Computed values

Q: What does r2SCAN+rVV10 give for a free-standing (100) slab of polar orthorhombic (Pca21) HfO₂ with 6 cation layers (polar axis c, 1×2 cell, bare, doped with 1 Y for Hf and 1 interstitial H per 51 Å² cell, dopants in the second cation layer) (remark: this method missed its lab check; includes a move of the H to the surface; the doped film is only metastable with the dopants in the middle)?
A: The segregation energy from the film's middle (negative if favorable) is -1.066 eV per Y.

Q: What does PBEsol on r2SCAN+rVV10 geometries give for a free-standing (001) slab of polar orthorhombic (Pca21) ZrO₂ with 6 cation layers (polar axis c, 1×2 cell, with 2 × (OH⁻ added on the positive face and H⁺ added on the negative face), doped with 2 Y for Zr and 1 O vacancy per 53 Å² cell, dopants in the outermost cation layer at the polarization's positive face) (remark: the same calculation in r2SCAN+rVV10 missed its lab check; includes a lasting rearrangement of the host; the doped film is only metastable with the dopants in the middle; includes a rearrangement of a face with the dopants in the middle)?
A: The segregation energy from the film's middle (negative if favorable) is -0.079 eV per Y.

Task: estimate the one-shot HSE06 on r2SCAN+rVV10 orbitals and geometries result for a free-standing (010) film of 6 cation layers cut from polar orthorhombic (Pca21) Hf0.5Zr0.5O2 (polar axis c, Hf and Zr in alternate planes, 2×1 cell, bare, doped with 2 Y for Hf and 1 O vacancy per 53 Å² cell, dopants in the outermost cation layer) (remark: the same calculation in r2SCAN+rVV10 missed its lab check; includes a rearrangement of a face with the dopants in the middle).
Answer: segregation energy from the film's middle (negative if favorable) 0.156 eV per Y